TaPb<sub>2</sub>FeO<sub>6</sub> (space group Fm-3m, cubic), +2% (111) biaxial strain, out-of-plane dimension fixed; PBEsol (remark: doubtful); net spin moment: 0.5 μB/atom
GdScFe4 (space group F-43m); PBEsol; net spin moment: 2.1 μB/atom
PtCo<sub>2</sub>Ir (space group C2/m, monoclinic); PBEsol; net spin moment: 1.0 μB/atom
NaAg2NiF6 (space group P1); PBE+U; net spin moment: 0.3 μB/atom
NiCdO<sub>2</sub> (space group R-3m, rhombohedral), (0001) plane strained biaxially by +2.4%; PBE; net spin moment: 0.0 μB/atom
Ni<sub>3</sub>Co<sub>3</sub>FeMn (space group R-3m, rhombohedral), (0001) plane strained biaxially by -0.8%; PBEsol; net spin moment: 1.4 μB/atom
RuFe2Pd (space group P4/mmm), at 8 GPa; PBEsol (remark: doubtful); net spin moment: 0.0 μB/atom
FeLiH<sub>4</sub> (space group Cmmm, orthorhombic); LAK; net spin moment: 0.3 μB/atom